Computed values

single Al adatom on the Al_0.75Mg_0.25 surface alloy on Al(111) (alloyed in the top layer only) by transition-state theory on PBEsol with r²SCAN+rVV10's prefactor (remark: not checked against measurements; the added element's arrangement is assumed) => site-to-site jump frequency per path along the easiest direction at 25 °C 130 s⁻¹, site-to-site jump frequency per path along the easiest direction at 100 °C 20000 s⁻¹, site-to-site jump frequency per path along the easiest direction at 250 °C 6.3e+06 s⁻¹, site-to-site jump frequency per path along the easiest direction at 400 °C 1.5e+08 s⁻¹
Al adatom on Ni(100) by transition-state theory on r²SCAN+rVV10 with RPBE's prefactor (remark: this method missed its lab check on barriers) => site-to-site jump frequency per path along the easiest direction at 25 °C 24 s⁻¹, site-to-site jump frequency per path along the easiest direction at 100 °C 4900 s⁻¹, site-to-site jump frequency per path along the easiest direction at 250 °C 2.1e+06 s⁻¹, site-to-site jump frequency per path along the easiest direction at 400 °C 5.9e+07 s⁻¹